We ran rev-vdW-DF2 on the reaction Rh(Me-amd)(CO)2* + H* → Rh(CO)2* + HMe-amd* on Rh(111) (HMe-amd: N,N'-dimethylacetamidine, Me-amd: N,N'-dimethylacetamidinate) (remark: DFT didn't follow the whole path) and found that its transition-state Rh–N bond length for the bond being broken is 3.35 Å, its nitrogen-hydrogen distance in the activated complex (bond being formed) is 1.50 Å, its magnitude of the imaginary frequency at the transition state in the rigid-slab approximation is 868 cm-1, its net Bader charge of the adsorbate at the transition state is -0.38 e and its ΔE_ZPE‡ for the forward reaction is -0.04 eV.
When the reaction Rh(CH₃NC(CH₃)NCH₂)* → Rh* + CH₃NC(CH₃)NCH₂* on Al/Rh-terminated RhAl(110) is calculated with rev-vdW-DF2 (remark: an earlier saddle may be higher), the transition-state Rh–N bond length for the bond being broken is 2.69 Å, the magnitude of the imaginary frequency at the transition state in the rigid-slab approximation is 59 cm-1, the net Bader charge of the adsorbate at the transition state is -1.76 e and the ΔE_ZPE‡ for the forward reaction is 0.00 eV.